At the transition-state theory on rev-vdW-DF2//r2SCAN+rVV10 level, the reaction MoO2Cl* + H2 → (MoO2Cl·H2)* (with its H-H bond parted) on TiN(111), with a full layer of O in the places of the next N, and H on one O in three, carrying the product of O-H* + MoO2Cl2 → O-MoO2Cl* + HCl (0.93 nm² cell, gas at 10 Pa) (remark: not checked against measurements; includes a surface proton's move; other bonds change too; with estimated vibrations) shows a log10 of the net rate per site in s⁻¹ at 150 °C, ignoring competing reactions of -23.5, a log10 of the net rate per site in s⁻¹ at 250 °C, ignoring competing reactions of -18.6, a log10 of the net rate per site in s⁻¹ at 350 °C, ignoring competing reactions of -15.2 and a log10 of the net rate per site in s⁻¹ at 450 °C, ignoring competing reactions of -12.8.
According to r2SCAN+rVV10, the reaction Mg-O + HF → Mg-F + H-O of one molecule with one Mg-O bond in non-crystalline MgSiO$_{3}$ (at one 1.86 Å bond picked for a low transition state, with the attacked Mg bonded to 5 O, and the leaving O to 1 Si and 1 Mg at an angle of 148° to the bond) (remark: this method missed its lab check on reaction energies; a learned potential made the glass; the search is unsure in glasses with a metal; the molecule falls apart with no barrier; the attacked bond doesn't fully break) has a reaction energy relative to the gas-phase molecule and the pristine glass (negative = exothermic) of -0.90 eV.
According to r2SCAN+rVV10, BuSH adsorbed on bare C54-TiSi2(001) (coverage 0.64 per nm², intact) (remark: the thin slab distorts; the surface is metastable, as it has a lower form) has a deformation energy of the surface of 0.06 eV, a deformation energy of the adsorbate of 0.10 eV, an interaction energy between the distorted adsorbate and distorted surface of -1.60 eV and a nonlocal correlation contribution to the adsorption energy (dispersion) of -0.45 eV.
At the scalar-relativistic LDA level, an isolated pair of neutral S and Fe atoms (lowest electronic state found, relative to the separate atoms) (remark: not checked against measurements) shows a two-body interaction energy at 1.1 Å separation of 31.90 eV, a two-body interaction energy at 1.2 Å separation of 18.26 eV, a two-body interaction energy at 1.3 Å separation of 9.532 eV, a two-body interaction energy at 1.4 Å separation of 3.748 eV, a two-body interaction energy at 1.5 Å separation of -0.077 eV and a two-body interaction energy at 1.6 Å separation of -2.564 eV.
According to r2SCAN ΔSCF, an O atom (neighbours Ga at 1.84 Å (which has 4 O), Ga at 1.92 Å (4 O), In at 2.09 Å (5 O); 2.4 Å from the defect) at an O vacancy (charge +2; the missing O was bonded to 2 In and 1 Ga; nearest metals In at 2.2 Å, In at 2.2 Å, Ga at 2.3 Å, Ga at 3.5 Å and Ga at 3.5 Å) in non-crystalline In-Ga oxide of metal composition In:Ga = 1:1 (remark: not checked against measurements; a learned potential made the glass; without the cell's charged background, about 0.2 eV higher per unit of positive charge) has a ΔE$_{B}$(O 1s) with respect to the pristine-film O average of 1.06 eV.
According to r²SCAN, the Σ3 (55-1)/(117)[1-10] asymmetric tilt grain boundary in fcc Ag (remark: not checked against measurements) has a bulk cleavage energy on the grain boundary planes of 2.14 J m⁻².
According to scalar-relativistic r2SCAN, an isolated pair of neutral Rh and Lu atoms (lowest electronic state found) has an energy of the next electron configuration found above the lowest at 1.5 Å separation of 0.75 eV and an energy of the next electron configuration found above the lowest at 1.6 Å separation of 0.94 eV.
According to HSE, w-Al$_{0.67}$Sc$_{0.33}$N with 12.5% Si and 4.17% compensating vacancies on the cation sublattice (stress-free, one quasi-random Al24Sc16Si6N48 cell, single domain) (remark: not checked against measurements) has a C11 of 290 GPa, a C12 of 135 GPa, a C13 of 116 GPa, a C33 of 222 GPa and a C44 of 95 GPa.
According to PBEsol + Boltzmann transport, atomic fluorine on the aluminum-terminated (100) facet of the CuAl$_{2}$ θ phase (one adatom per cell) (cut with its top layer 1.09 Å above the next (Al) layer, 115 Å² surface cell) (remark: the same calculation in r2SCAN missed its lab check on pure metals; the bare face reconstructs in this cell) has a diffusivity of surface scattering, 1 - p (0 if perfectly specular) of 0.463, a current-direction-averaged slope of film resistivity versus inverse thickness per surface, thick-film limit of 6.54 μΩ cm nm, a thickness-normalised excess resistivity Δρ·d for one surface of a thick film, current in the [001] direction of 5.25 μΩ cm nm, a thickness-normalised excess resistivity Δρ·d for one surface of a thick film, current in the [010] direction of 7.81 μΩ cm nm, a diffuse scattering cross-section per defect, σ$_{diff}$ of -0.3 Å² and a defect contribution to resistivity times film thickness, relative to the clean surface and normalized to 1 defect/nm² of -0.04 μΩ cm nm.
According to HISS, Lu on Hf's site in HfO2 (space group Pca21) (net spin 1 μB at charge 0 and 0 μB at charge -1) (remark: the same atoms are lower as another defect; such values missed their lab check) has an emission FWHM at 0 K for electron capture in charge state 0 of 0.55 eV.
According to r2SCAN+rVV10, Ga-Ta co-doped m-HfO$_{2}$ (P21/c), 12.5 cat% Ga and 12.5 cat% Ta (stress-free, one quasi-random Hf24Ga4Ta4O64 cell) has a density (ρ) of 9.757 g/cm³ and an effective polar phonon frequency ω$_{eff}$ of 333 cm⁻¹.
At the r2SCAN+rVV10 level, tetragonal (P42/nmc) HfO$_{2}$ co-doped with 6.25 at.% In and 6.25 at.% Ta (cation basis) (stress-free, one quasi-random Hf28In2Ta2O64 cell) shows an effective CN of O of 3.2 and a mean bond length around O of 2.121 angstrom.
According to r2SCAN+rVV10, the reaction Hf(NMe2)4 → Hf(NMe2)3* + NMe2* (Hf(NMe2)4 = tetrakis(dimethylamido)hafnium) on bare Mo(110) (1.12 nm² cell) (remark: this method missed its lab check on barriers; a higher saddle may lie on the way) has an activation energy E$_{a}$ referenced to the adsorbed state of 0.52 eV and an E$_{TS}$ − E(separated reactants) of -3.20 eV.
According to PBE0-D3(BJ)//ωB97X-D3(BJ), the gas-phase reaction Mo(MeCp)(CO)(NO) + Si(OH)2(OSiH3)2 → MoH(OSi(OH)(OSiH3)2)(MeCp)(CO)(NO) (second reactant: a molecular model of a geminal silanol; surface modeled: silica) (remark: not checked against measurements) has an enthalpy of activation at 298 K (singlet pathway, from separated reactants) of -40.2 kJ mol⁻¹.
According to CCSD(T)//ωB97X-D3(BJ), the gas-phase dissociative electron attachment e⁻ + MoSF3 → MoSF2⁻ + F (remark: not checked against measurements; some of this molecule's thresholds have a large triples correction) has a minimum energy thermochemically required for the reaction at 0 K of 2.49 eV.
At the LC-ωPBE-D3(BJ)/SMD//B3LYP-D4 level, the reaction Si(OH)$_{3}$-OSn(OH)$_{3}$ + H$_{3}$PO$_{4}$ (aqueous Si–O cleavage, Sn silicate cluster model) (3 further explicit waters, etchant at 1 mol/L, associative path) (remark: this method missed its lab check; the change with temperature is unreliable; the metal has fewer neighbors than in many solids, so may react far more easily than its film; the metal may hold too few waters; forms with a further bridge, which can be much lower, were left out) shows a decadic logarithm of the Eyring–Polanyi rate per bond in s⁻¹ at 80 °C with etchant at 1 mol dm⁻³ of 5.4 and a decadic logarithm of the Eyring–Polanyi rate per bond in s⁻¹ at 160 °C with etchant at 1 mol dm⁻³ of 6.7.
At the PBEsol on HSE06 geometries level, a defect pair of a substitutional gallium atom and a carbon interstitial defect in diamond cubic Si (space group Fd-3m) (charge 0, spin 1/2, about C2v symmetry, nucleus: C with 2 Si at 1.82 Å and 1 Ga at 1.92 Å, part of the defect and with the most spin) shows a carbon-13 contact hyperfine coupling of 38.5 MHz, an anisotropic ¹³C HFC A$_{aniso}$ (A∥ = A$_{iso}$ + 2A_aniso) of 37.6 MHz and a Voronoi atomic spin population ρ of 0.441 electrons.
According to transition-state theory with Eckart tunneling on CCSD(T)//ωB97X-D3(BJ), the vapor-phase abstraction reaction of MoOCl$_{4}$ with hydrogen atoms producing MoOCl$_{3}$ and HCl (remark: not checked against measurements; its basis overbinds saddles with such heavy atoms, so the barrier is probably too low) has a log10 rate constant (cm3 molecule-1 s-1, 100 °C, high-P limit) of -10.7, a log10 rate constant (cm3 molecule-1 s-1, 200 °C, high-P limit) of -10.5, a log10 rate constant (cm3 molecule-1 s-1, 300 °C, high-P limit) of -10.4 and a log10 rate constant (cm3 molecule-1 s-1, 400 °C, high-P limit) of -10.2.
According to DD-PBE0 on r2SCAN+rVV10 geometries, perovskite-type SrTiO$_{3}$ co-doped on the Sr sublattice with 1 La and 1 Na per 8 formula units (lowest arrangement found, stress-free, space group C2) (remark: not checked against measurements) has a theoretical bandgap energy of 3.48 eV.
At the r2SCAN + a Boltzmann size-effect model level, hexagonal CW ((10-11) top surface, current along [-12-10], single crystal with fully diffuse surfaces) (remark: not checked against measurements; its bulk resistivity comes from a calculation that missed its lab check) shows a thin-film resistivity at 295 K and 5 nm thickness of 34.8 μΩ·cm, a thin-film resistivity at 295 K and 10 nm thickness of 24.6 μΩ·cm and a thin-film resistivity at 295 K and 20 nm thickness of 18.8 μΩ·cm.
At the r2SCAN+rVV10 level, B1 MgO with 1 substitutional Be on the Mg sublattice per 16-formula-unit supercell ((111) film at +1% biaxial strain, space group Cm, pseudocubic axes a ≤ b ≤ c) (remark: not checked against measurements) shows a unit-cell dimension a of 4.198 angstrom, a lattice constant b of 4.199 angstrom, a cell length c of 4.199 angstrom, a cell volume per formula unit of 18.50 Å³ and a largest deviation of α, β or γ from 90° of 0.7 deg.
According to r2SCAN+rVV10, the polar Pca2₁ phase of HfO$_{2}$ with 12.5 cat.% Sc and compensating vacancies on 3.12% of O sites ((111) film at 0% biaxial strain, one quasi-random Hf28Sc4O62 cell) has an effective CN of Sc of 6.1, a mean bond length around Sc of 2.127 angstrom, an effective CN of Hf of 6.6, a mean bond length around Hf of 2.126 angstrom, an effective CN of O of 3.4 and a mean bond length around O of 2.126 angstrom.
At the PBEsol on rescaled r2SCAN geometries level, a substrate-free layer, 0.77 nm thick, parallel to the (100) plane of orthorhombic NiSi (space group Pnma) (12 atomic layers, both faces Si-terminated and cut 0.87 Å above the next Ni layer, with 5.4 O atoms/nm² adsorbed in an ordered layer on the top face, 300 K, current along [001]) (remark: not checked against measurements) shows a ballistic conductance per unit width at E − E$_{F}$ = -0.2 eV of 2.90 G₀/nm, a ballistic conductance per unit width at E − E$_{F}$ = -0.1 eV of 3.44 G₀/nm, a ballistic conductance per unit width at E − E$_{F}$ = +0.1 eV of 3.07 G₀/nm and a ballistic conductance per unit width at E − E$_{F}$ = +0.2 eV of 3.17 G₀/nm.
According to HSE, a defect pair of aluminum on the silicon site and the nitrogen vacancy in sinoite (N$_{2}$OSi$_{2}$) (charge -1, spin 1/2, about C1 symmetry, nucleus: O with 2 Si at 1.62 to 1.65 Å, 1.65 Å from the atom with the most spin) has a ¹⁷O A$_{iso}$ of -26.4 MHz, an A$_{dip}$(¹⁷O) (A∥ = A$_{iso}$ + 2A_dip) of -5.93 MHz, a ¹⁷O nuclear quadrupole coupling e²Qq/h of -5.13 MHz, a η of 0.18, a Voronoi atomic spin population ρ of 0.036 electrons and an integrated s spin density inside the atomic PAW sphere of 0.003 electrons.